First-principles data

With DFT-PBEsol, we obtain for V₃Zr₃N₄ (space group R32) (remark: without LO-TO splitting) a top optical phonon of 682 cm⁻¹.
Calculations on rocksaline MoMgN₂ (under uniaxial strain of +0.8% in the [112̄0] direction) with DFT-r2SCAN (remark: without LO-TO splitting) yield a top optical phonon of 791 cm⁻¹.